Computed values

Calculations on monoclinic Y2Mg3ONSe3Br(102) surface [P21/m] with r2SCAN+rVV10 (remark: may be polar) yield a surface energy per unit area of 0.84 J m⁻².

Calculations on monoclinic Pt2BP7F24(111) surface [Pm] with r2SCAN+rVV10 yield a surface energy per unit area of 0.11 J m⁻².

Calculations on tetragonal NaW3Si6(001) surface [P4/mmm] with r2SCAN+rVV10 yield a surface energy per unit area of 0.28 J m⁻².

Calculations on B20 rhodium silicide(201) surface [P213] with r²SCAN yield a surface energy per unit area of 1.67 J m⁻².

With r²SCAN, we obtain for cubic Ti3Co2BeO(100) surface [Fd-3m] a surface energy per unit area of 2.60 J m⁻².

Calculations on monoclinic Y4Mg3Si2(10-2) surface [P2/m] with r²SCAN yield a surface energy per unit area of 1.06 J m⁻².

With r²SCAN, we obtain for rhombohedral ScZr2C2O2(0001) surface [R-3m] a surface energy per unit area of 0.44 J m⁻².

With r²SCAN, we obtain for cubic silicon ditelluride(110) surface [I-43m] a surface energy per unit area of 0.24 J m⁻².

Calculations on delafossite-type CuNbN2(01-12) surface with r²SCAN yield a surface energy per unit area of 0.66 J m⁻².

With r²SCAN, we obtain for the (01-18) facet of gurimite (barium orthovanadate) a surface energy per unit area of 0.66 J m⁻².

Calculations on monoclinic Pt14CuGe(001) surface [P2/m] with r²SCAN yield a surface energy per unit area of 1.50 J m⁻².

With r²SCAN, we obtain for the (11-23) surface of Zr2W3Re [R-3m] a surface energy per unit area of 3.16 J m⁻².